Computed values

Calculations on AgPdIrO6 (P-31c) with r²SCAN (remark: metallic, and in good metals electrons carry most of the heat) yield a bulk over shear modulus of 3.12, a longitudinal sound speed of 4.38 km/s, a transverse sound speed of 2.08 km/s, a mean sound speed of 2.34 km/s, a Debye temperature of 305 K and a minimum lattice thermal conductivity of 0.91 W/(m K).